crystal & space group & theory & longest Cu bond length in the first coordination shell [angstrom] \\
\hline
NiRuCu$_3$ & Imm2 & r2SCAN & 2.645 \\